Simulation summary

Task: estimate the r2SCAN result for a substitutional O impurity at the N site (O_{N}) (site 2 of 4) in Hf6NbN7 (R-3m) (14.3% O) (remark: doubtful: the average over energy may be far from the value at the Fermi level itself, and can even change the other way).
Answer: D(E) averaged from about 0.4 eV below to about 0.4 eV above EF 0.321 states/eV per atom

Q: What does PBE give for LiAgBi2I8 (C2/m) (remark: doubtful)?
A: The CBM effective mass is 0.40 m0.